{"compound": "MnFeCu₂Te₄", "space_group": "P4̄2m", "method": "HSE06", "remark": "not the ground state; doubtful: it includes the strain energy of another functional's geometry", "mixing energy relative to MnCu₃Te₄ and MnFe₃Te₄ in the P4̄3m structure [meV/atom]": -114.1}